{"compound": "wurtzite GaN", "space_group": "P63mc", "system": "Sc on Ga's site, neutral, 1e20 defects/cm³", "method": "HSE06 (partly with r²SCAN force constants) + T-matrix and Boltzmann transport", "remark": "the same calculation in r2SCAN missed its lab check; from a small supercell, whose images affect the defect strongly", "mean phonon-defect scattering rate from the force-constant change alone (1 THz) [ns⁻¹]": 0.060, "mean phonon-defect scattering rate from the force-constant change alone (1.5 THz) [ns⁻¹]": 0.31, "mean phonon-defect scattering rate from the force-constant change alone (2 THz) [ns⁻¹]": 0.99, "mean phonon-defect scattering rate from the force-constant change alone (3 THz) [ns⁻¹]": 6.4, "mean phonon-defect scattering rate from the force-constant change alone (4 THz) [ns⁻¹]": 35, "mean phonon-defect scattering rate from the force-constant change alone (6 THz) [ns⁻¹]": 9.3}
{"compound": "wurtzite aluminum nitride", "system": "interstitial hydrogen, +1 charge state, 1 × 10²⁰ defects per cm³, excluding phonon scattering by free carriers", "method": "PBEsol (partly with r²SCAN force constants) + T-matrix and Boltzmann transport", "remark": "the same calculation in r2SCAN missed its lab check on dopants that give free carriers; the defect's scattering is probably a little low; rough, as an atom is too loosely held to be harmonic", "mean phonon-defect scattering rate from the force-constant change alone (2 THz) [ns⁻¹]": 1300, "mean phonon-defect scattering rate from the force-constant change alone (3 THz) [ns⁻¹]": 150, "mean phonon-defect scattering rate from the force-constant change alone (4 THz) [ns⁻¹]": 85, "mean phonon-defect scattering rate from the force-constant change alone (6 THz) [ns⁻¹]": 62, "mean phonon-defect scattering rate from the force-constant change alone (8 THz) [ns⁻¹]": 100, "mean phonon-defect scattering rate from the force-constant change alone (12 THz) [ns⁻¹]": 120}
{"compound": "magnesium oxide (MgO)", "space_group": "Fm-3m, no. 225", "system": "substitutional hafnium on the magnesium site, +2 charge state, 1 × 10²⁰ defects per cm³, excluding phonon scattering by free carriers", "method": "PBEsol (partly with r²SCAN force constants) + T-matrix and Boltzmann transport", "remark": "the same calculation in r2SCAN missed its lab check on dopants that give free carriers; the defect's scattering is probably a little low", "mean phonon-defect scattering rate from the force-constant change alone (2 THz) [ns⁻¹]": 0.082, "mean phonon-defect scattering rate from the force-constant change alone (3 THz) [ns⁻¹]": 0.58, "mean phonon-defect scattering rate from the force-constant change alone (4 THz) [ns⁻¹]": 1.9, "mean phonon-defect scattering rate from the force-constant change alone (6 THz) [ns⁻¹]": 12, "mean phonon-defect scattering rate from the force-constant change alone (8 THz) [ns⁻¹]": 92, "mean phonon-defect scattering rate from the force-constant change alone (12 THz) [ns⁻¹]": 200}
{"compound": "4H-SiC", "space_group": "P63mc", "system": "Ta on C's site, 4H polytype, quasi-cubic (k) C site, charge +1, Ta relaxed off the site, no free-carrier scattering, 1e20 defects/cm³", "method": "r²SCAN + T-matrix and Boltzmann transport", "remark": "this method missed its lab check on dopants that give free carriers; the defect's scattering is probably a little low", "mean phonon-defect scattering rate from the force-constant change alone (2 THz) [ns⁻¹]": 0.43, "mean phonon-defect scattering rate from the force-constant change alone (3 THz) [ns⁻¹]": 2.4, "mean phonon-defect scattering rate from the force-constant change alone (4 THz) [ns⁻¹]": 8.8, "mean phonon-defect scattering rate from the force-constant change alone (6 THz) [ns⁻¹]": 170, "mean phonon-defect scattering rate from the force-constant change alone (8 THz) [ns⁻¹]": 210, "mean phonon-defect scattering rate from the force-constant change alone (12 THz) [ns⁻¹]": 160}
{"compound": "C", "space_group": "Fd-3m", "system": "interstitial Cl, charge -1, no free-carrier scattering, 1e20 defects/cm³", "method": "HSE06 (partly with r²SCAN force constants) + T-matrix and Boltzmann transport", "remark": "the same calculation in r2SCAN missed its lab check on dopants that give free carriers; from a small supercell, whose images affect the defect strongly", "mean phonon-defect scattering rate from the force-constant change alone (4 THz) [ns⁻¹]": 0.13, "mean phonon-defect scattering rate from the force-constant change alone (6 THz) [ns⁻¹]": 0.70, "mean phonon-defect scattering rate from the force-constant change alone (8 THz) [ns⁻¹]": 2.6, "mean phonon-defect scattering rate from the force-constant change alone (12 THz) [ns⁻¹]": 79, "mean phonon-defect scattering rate from the force-constant change alone (16 THz) [ns⁻¹]": 100, "mean phonon-defect scattering rate from the force-constant change alone (24 THz) [ns⁻¹]": 140}
{"compound": "w-indium nitride", "system": "substitutional aluminum on the indium site, neutral, defect concentration 1 × 10²⁰ cm⁻³", "method": "PBEsol (partly with r²SCAN force constants) + T-matrix and Boltzmann transport", "remark": "the same calculation in r2SCAN missed its lab check; the host's gap nearly or wholly closes in this functional", "mean phonon-defect scattering rate from the force-constant change alone (0.5 THz) [ns⁻¹]": 0.0075, "mean phonon-defect scattering rate from the force-constant change alone (1 THz) [ns⁻¹]": 0.12, "mean phonon-defect scattering rate from the force-constant change alone (1.5 THz) [ns⁻¹]": 0.65, "mean phonon-defect scattering rate from the force-constant change alone (2 THz) [ns⁻¹]": 2.3, "mean phonon-defect scattering rate from the force-constant change alone (3 THz) [ns⁻¹]": 25, "mean phonon-defect scattering rate from the force-constant change alone (4 THz) [ns⁻¹]": 36}
{"compound": "c-boron arsenide", "system": "substitutional nitrogen on the arsenic site, 1E20 defects/cm3, defect charge -1 e, 1 unpaired e⁻, N relaxed away from the ideal site, free-carrier scattering not included", "method": "PBEsol (partly with r²SCAN force constants) + T-matrix and Boltzmann transport", "remark": "the same calculation in r2SCAN missed its lab check on dopants that give free carriers; leaves out scattering by the defect's spin or reorientation; from a small supercell, whose images affect the defect strongly", "mean phonon-defect scattering rate from the force-constant change alone (1.5 THz) [ns⁻¹]": 0.47, "mean phonon-defect scattering rate from the force-constant change alone (2 THz) [ns⁻¹]": 1.7, "mean phonon-defect scattering rate from the force-constant change alone (3 THz) [ns⁻¹]": 15, "mean phonon-defect scattering rate from the force-constant change alone (4 THz) [ns⁻¹]": 73, "mean phonon-defect scattering rate from the force-constant change alone (6 THz) [ns⁻¹]": 54, "mean phonon-defect scattering rate from the force-constant change alone (8 THz) [ns⁻¹]": 57}
{"compound": "zinc-blende boron nitride", "system": "substitutional sodium on the boron site, -2 charge state, 1 × 10²⁰ defects per cm³, excluding phonon scattering by free carriers", "method": "HSE06 (partly with r²SCAN force constants) + T-matrix and Boltzmann transport", "remark": "the same calculation in r2SCAN missed its lab check on dopants that give free carriers; the defect's scattering is probably a little low", "mean phonon-defect scattering rate from the force-constant change alone (3 THz) [ns⁻¹]": 0.41, "mean phonon-defect scattering rate from the force-constant change alone (4 THz) [ns⁻¹]": 1.5, "mean phonon-defect scattering rate from the force-constant change alone (6 THz) [ns⁻¹]": 12, "mean phonon-defect scattering rate from the force-constant change alone (8 THz) [ns⁻¹]": 120, "mean phonon-defect scattering rate from the force-constant change alone (12 THz) [ns⁻¹]": 190, "mean phonon-defect scattering rate from the force-constant change alone (16 THz) [ns⁻¹]": 140}
{"compound": "cubic gallium arsenide", "system": "substitutional copper on the gallium site, -2 charge state, 1 × 10²⁰ defects per cm³, excluding phonon scattering by free carriers", "method": "PBEsol (partly with r²SCAN force constants) + T-matrix and Boltzmann transport", "remark": "the same calculation in r2SCAN missed its lab check on dopants that give free carriers; the defect's scattering is probably a little low; the change in the bonds probably reaches beyond the atoms calculated", "mean phonon-defect scattering rate from the force-constant change alone (0.5 THz) [ns⁻¹]": 0.013, "mean phonon-defect scattering rate from the force-constant change alone (1 THz) [ns⁻¹]": 0.29, "mean phonon-defect scattering rate from the force-constant change alone (1.5 THz) [ns⁻¹]": 3.5, "mean phonon-defect scattering rate from the force-constant change alone (2 THz) [ns⁻¹]": 16, "mean phonon-defect scattering rate from the force-constant change alone (3 THz) [ns⁻¹]": 33, "mean phonon-defect scattering rate from the force-constant change alone (4 THz) [ns⁻¹]": 2.3}
{"compound": "indium gallium zinc oxide (ZnInGaO4)", "space_group": "R3m, no. 160", "system": "substitutional tungsten on the indium site, ordered host, 1×10²⁰ defects per cm³ in charge state +3, excluding free-carrier scattering", "method": "HSE06 (partly with r²SCAN force constants) + T-matrix and Boltzmann transport", "remark": "the same calculation in r2SCAN missed its lab check on dopants that give free carriers; the defect's scattering is probably a little low; the change in the bonds probably reaches beyond the atoms calculated; the real, disordered material conducts heat much less well", "mean phonon-defect scattering rate from the force-constant change alone (0.5 THz) [ns⁻¹]": 0.14, "mean phonon-defect scattering rate from the force-constant change alone (1 THz) [ns⁻¹]": 2.1, "mean phonon-defect scattering rate from the force-constant change alone (1.5 THz) [ns⁻¹]": 65, "mean phonon-defect scattering rate from the force-constant change alone (2 THz) [ns⁻¹]": 140, "mean phonon-defect scattering rate from the force-constant change alone (3 THz) [ns⁻¹]": 96, "mean phonon-defect scattering rate from the force-constant change alone (4 THz) [ns⁻¹]": 140}
{"compound": "β-gallium(III) oxide", "system": "substitutional platinum on the gallium site, octahedral Ga position, defect charge +1, N_defect = 1 x 10^20 cm^-3, carrier scattering of phonons omitted", "method": "r²SCAN + T-matrix and Boltzmann transport", "remark": "this method missed its lab check on dopants that give free carriers; the defect's scattering is probably a little low", "mean phonon-defect scattering rate from the force-constant change alone (1.5 THz) [ns⁻¹]": 0.55, "mean phonon-defect scattering rate from the force-constant change alone (2 THz) [ns⁻¹]": 2.2, "mean phonon-defect scattering rate from the force-constant change alone (3 THz) [ns⁻¹]": 9.4, "mean phonon-defect scattering rate from the force-constant change alone (4 THz) [ns⁻¹]": 33, "mean phonon-defect scattering rate from the force-constant change alone (6 THz) [ns⁻¹]": 49}
{"compound": "zinc-blende aluminum phosphide", "space_group": "F-43m, no. 216", "system": "substitutional tin on the aluminum site, +1 charge state, 1 × 10²⁰ defects per cm³, excluding phonon scattering by free carriers", "method": "PBEsol (partly with r²SCAN force constants) + T-matrix and Boltzmann transport", "remark": "the same calculation in r2SCAN missed its lab check on dopants that give free carriers; the defect's scattering is probably a little low", "mean phonon-defect scattering rate from the force-constant change alone (1 THz) [ns⁻¹]": 0.010, "mean phonon-defect scattering rate from the force-constant change alone (1.5 THz) [ns⁻¹]": 0.078, "mean phonon-defect scattering rate from the force-constant change alone (2 THz) [ns⁻¹]": 0.31, "mean phonon-defect scattering rate from the force-constant change alone (3 THz) [ns⁻¹]": 3.5, "mean phonon-defect scattering rate from the force-constant change alone (4 THz) [ns⁻¹]": 18, "mean phonon-defect scattering rate from the force-constant change alone (6 THz) [ns⁻¹]": 4.7}
{"compound": "wurtzite ZnO", "space_group": "P63mc", "system": "Al on Zn's site, charge +1, no free-carrier scattering, 1e20 defects/cm³", "method": "HSE06 (partly with r²SCAN force constants) + T-matrix and Boltzmann transport", "remark": "the same calculation in r2SCAN missed its lab check on dopants that give free carriers; the defect's scattering is probably a little low", "mean phonon-defect scattering rate from the force-constant change alone (1.5 THz) [ns⁻¹]": 0.69, "mean phonon-defect scattering rate from the force-constant change alone (2 THz) [ns⁻¹]": 1.9, "mean phonon-defect scattering rate from the force-constant change alone (3 THz) [ns⁻¹]": 11, "mean phonon-defect scattering rate from the force-constant change alone (4 THz) [ns⁻¹]": 26}
{"compound": "beta-Si3N4", "space_group": "P63/m", "system": "As on N's site, 6h N site, charge +2, As relaxed off the site, like an interstitial beside a vacancy, no free-carrier scattering, 1e20 defects/cm³", "method": "PBEsol (partly with r²SCAN force constants) + T-matrix and Boltzmann transport", "remark": "the same calculation in r2SCAN missed its lab check on dopants that give free carriers; the defect's scattering is probably a little low; this method makes the pure crystal's conductivity far too high", "mean phonon-defect scattering rate from the force-constant change alone (2 THz) [ns⁻¹]": 12, "mean phonon-defect scattering rate from the force-constant change alone (3 THz) [ns⁻¹]": 230, "mean phonon-defect scattering rate from the force-constant change alone (4 THz) [ns⁻¹]": 150, "mean phonon-defect scattering rate from the force-constant change alone (6 THz) [ns⁻¹]": 180, "mean phonon-defect scattering rate from the force-constant change alone (8 THz) [ns⁻¹]": 180, "mean phonon-defect scattering rate from the force-constant change alone (12 THz) [ns⁻¹]": 190}
{"compound": "diamond-cubic germanium", "system": "substitutional titanium impurity, neutral, defect concentration 1 × 10²⁰ cm⁻³", "method": "PBEsol (partly with r²SCAN force constants) + T-matrix and Boltzmann transport", "remark": "the same calculation in r2SCAN missed its lab check; from a small supercell, whose images affect the defect strongly; the host's gap nearly or wholly closes in this functional", "mean phonon-defect scattering rate from the force-constant change alone (0.5 THz) [ns⁻¹]": 0.27, "mean phonon-defect scattering rate from the force-constant change alone (1 THz) [ns⁻¹]": 6.9, "mean phonon-defect scattering rate from the force-constant change alone (1.5 THz) [ns⁻¹]": 170, "mean phonon-defect scattering rate from the force-constant change alone (2 THz) [ns⁻¹]": 120, "mean phonon-defect scattering rate from the force-constant change alone (3 THz) [ns⁻¹]": 69, "mean phonon-defect scattering rate from the force-constant change alone (4 THz) [ns⁻¹]": 7.2}
{"compound": "diamond cubic silicon", "system": "interstitial boron, +1 charge state, 1 × 10²⁰ defects per cm³, excluding phonon scattering by free carriers", "method": "PBEsol (partly with r²SCAN force constants) + T-matrix and Boltzmann transport", "remark": "the same calculation in r2SCAN missed its lab check on dopants that give free carriers; from a small supercell, whose images affect the defect strongly", "mean phonon-defect scattering rate from the force-constant change alone (1 THz) [ns⁻¹]": 0.022, "mean phonon-defect scattering rate from the force-constant change alone (1.5 THz) [ns⁻¹]": 0.15, "mean phonon-defect scattering rate from the force-constant change alone (2 THz) [ns⁻¹]": 0.62, "mean phonon-defect scattering rate from the force-constant change alone (3 THz) [ns⁻¹]": 18, "mean phonon-defect scattering rate from the force-constant change alone (4 THz) [ns⁻¹]": 61, "mean phonon-defect scattering rate from the force-constant change alone (6 THz) [ns⁻¹]": 140}
{"compound": "zinc-blende Ge0.5Si0.5", "space_group": "F-43m, no. 216", "system": "substitutional tungsten on the germanium site, ordered configuration, charge state 0, spin S = 2/2, n_def = 1 × 10²⁰ cm⁻³", "method": "HSE06 (partly with r²SCAN force constants) + T-matrix and Boltzmann transport", "remark": "the same calculation in r2SCAN missed its lab check; leaves out scattering by the defect's spin or reorientation; from a small supercell, whose images affect the defect strongly; the real, disordered material conducts heat much less well", "mean phonon-defect scattering rate from the force-constant change alone (0.5 THz) [ns⁻¹]": 0.019, "mean phonon-defect scattering rate from the force-constant change alone (1 THz) [ns⁻¹]": 0.32, "mean phonon-defect scattering rate from the force-constant change alone (1.5 THz) [ns⁻¹]": 1.9, "mean phonon-defect scattering rate from the force-constant change alone (2 THz) [ns⁻¹]": 8.4, "mean phonon-defect scattering rate from the force-constant change alone (3 THz) [ns⁻¹]": 79, "mean phonon-defect scattering rate from the force-constant change alone (4 THz) [ns⁻¹]": 48}
{"compound": "cubic aluminum arsenide", "system": "substitutional germanium on the aluminum site, +1 charge state, 1 × 10²⁰ defects per cm³, excluding phonon scattering by free carriers", "method": "r²SCAN + T-matrix and Boltzmann transport", "remark": "this method missed its lab check on dopants that give free carriers; the defect's scattering is probably a little low", "mean phonon-defect scattering rate from the force-constant change alone (0.5 THz) [ns⁻¹]": 0.0011, "mean phonon-defect scattering rate from the force-constant change alone (1 THz) [ns⁻¹]": 0.025, "mean phonon-defect scattering rate from the force-constant change alone (1.5 THz) [ns⁻¹]": 0.17, "mean phonon-defect scattering rate from the force-constant change alone (2 THz) [ns⁻¹]": 0.91, "mean phonon-defect scattering rate from the force-constant change alone (3 THz) [ns⁻¹]": 12, "mean phonon-defect scattering rate from the force-constant change alone (4 THz) [ns⁻¹]": 7.9}
{"compound": "zinc-blende InP", "space_group": "F-43m", "system": "W on In's site, charge +1, 2 unpaired electrons, no free-carrier scattering, 1e20 defects/cm³", "method": "r²SCAN + T-matrix and Boltzmann transport", "remark": "this method missed its lab check on dopants that give free carriers; the defect's scattering is probably a little low; leaves out scattering by the defect's spin or reorientation", "mean phonon-defect scattering rate from the force-constant change alone (0.5 THz) [ns⁻¹]": 0.0078, "mean phonon-defect scattering rate from the force-constant change alone (1 THz) [ns⁻¹]": 0.34, "mean phonon-defect scattering rate from the force-constant change alone (1.5 THz) [ns⁻¹]": 6.0, "mean phonon-defect scattering rate from the force-constant change alone (2 THz) [ns⁻¹]": 30, "mean phonon-defect scattering rate from the force-constant change alone (3 THz) [ns⁻¹]": 58}
{"compound": "zinc-blende InAs", "space_group": "F-43m", "system": "O on As's site, charge +1, no free-carrier scattering, 1e20 defects/cm³", "method": "r²SCAN + T-matrix and Boltzmann transport", "remark": "this method missed its lab check on dopants that give free carriers; the defect's scattering is probably a little low; the host's gap nearly or wholly closes in this functional; rough, as an atom is too loosely held to be harmonic", "mean phonon-defect scattering rate from the force-constant change alone (0.5 THz) [ns⁻¹]": 21, "mean phonon-defect scattering rate from the force-constant change alone (1 THz) [ns⁻¹]": 16, "mean phonon-defect scattering rate from the force-constant change alone (1.5 THz) [ns⁻¹]": 37, "mean phonon-defect scattering rate from the force-constant change alone (2 THz) [ns⁻¹]": 67}